formula; symmetry; system; method; N(E) within ~0.4 eV of EF [states/eV per atom]; spin polarization near the Fermi level [%]; net spin magnetization integrated over the cell [μ_B]; maximum site-projected spin moment [μ_B]
RuCoNiAl; F-43m, no. 216; neutral aluminum-on-nickel antisite, 32-atom simulation cell; MS2; 0.634; 19.39; 12.99; 1.307